Calculated properties

## NaRhS2 (P-3m1), (11-20) surface, 9.0 Å film
GW (G0W0 from r2SCAN) results
calculated band gap: 1.29 eV

## ordered Zr0.625Ti0.375N (P4/mmm, no. 123)
GGA-PBEsol results
energy of formation: -1.87 eV per atom

## ordered Na0.75Li0.25O (Cm, no. 8)
AM05 results
volume: 13.3 Å³ per atom

## Ba2CaO6Ru(110) slab (Fm-3m, no. 225), t_film = 5.9 Å
vdW-DF2 results
remark: not the ground state; doubtful: it includes the strain energy of another functional's geometry
surface energy: 1.16 J/m²

## As2Ga5P2Sb(100) slab (C2, no. 5), t_film = 17.9 Å
HSE06 results
ionization potential: 5.10 eV

## Al4IrNiRu4(110) slab (P4mm, no. 99), t_film = 8.3 Å
LDA results
work function: 5.15 eV

## CoGeSc2Si(010) slab (C2/m, no. 12), t_film = 7.9 Å
r²SCAN results
surface energy: 2.09 J/m²

## CoO6Pt2(10-10) slab (P-31m, no. 162), t_film = 13.2 Å
GGA-PBEsol results
remark: doubtful
work function: 5.94 eV

## MgO6V2 (C2/m, no. 12)
HSE06 results
calculated widest gap near the Fermi level: 4.253 eV
calculated gap between filled and empty levels: 4.253 eV

## Ga2Ti2O7 (P21/c), (010) surface, 9.8 Å film
GGA-PBEsol results
calculated band gap: 2.76 eV

## PtNi2CuAl4 (P4mm)
r2SCAN+rVV10 results
volume: 12.6 Å³ per atom

## Sc9SbGe6 (P1), middle pair
GGA-PBEsol results
density of states within about 0.4 eV of the Fermi level: 0.662 states/eV per atom
interaction energy of the pair (negative for attraction): -0.718 eV

## In3Pd2 (P-3m1, no. 164), Cu_In (11-fold site), 1-in-18 replacement
HSE06 results
density of states within about 0.4 eV of the Fermi level: 0.278 states/eV per atom

## H2PdRb2 (I4/mmm, no. 139)
AM05 results
calculated smallest direct gap: 1.275 eV

## AgF6FeK (C2, no. 5)
HSE12 results
net moment: 0.44 μB per atom

## GeS4Se4Sn3 (P1, no. 1)
TM results
calculated band gap: 1.71 eV